First-principles data

Ge(001)-(2×1):H surface (termination intact outside the sites involved), band of the antisymmetric stretch of H bonded to B and Ge (mixed with the symmetric stretch of H bonded to B and Ge; one mode per cell) at the reacting site after the step B2H6(g) → BH3* + BH3(g) (at the two atoms of one dimer (bare Ge and bare Ge)), 2.6 nm² surface cell | PBEsol (remark: the product may have lower forms) | harmonic frequency 1579 cm⁻¹
surface reaction of acac ligands with adsorbed H2O to adsorbed Hacac and OH on Rh(100), Hacac: acetylacetone (enol), acac: acetylacetonate | r2SCAN+rVV10//rev-vdW-DF2 (remark: not checked against measurements) | reaction energy for separately adsorbed reactants and products -0.41 eV
amorphous phase of GeO2, reaction Ge-O + NH3 → Ge-NH2 + H-O of one molecule with one Ge-O bond, breaking one 1.77 Å bond, chosen for its low saddle-point energy, between an attacked Ge with 4 O ligands and a leaving O linking 2 Ge at an angle of 114° | r2SCAN+rVV10 (remark: a learned potential made the glass) | ZPE(pre-reaction complex) − ZPE(free molecule) − ZPE(empty glass) 0.17 eV | zero-point correction to ETS, with the free gas and the empty glass as reference 0.09 eV | change in zero-point energy on reaction (from the free molecule and the empty glass) 0.11 eV
the reaction AlH(hfac)* → Al(hfac)* + H* on Al/Cu-terminated η2-CuAl(001) (axes b < c < a), hfac: hexafluoroacetylacetonate | optB88-vdW//rev-vdW-DF2 (remark: this method puts whole depositions too far uphill) | reaction energy for separately adsorbed reactants and products 0.56 eV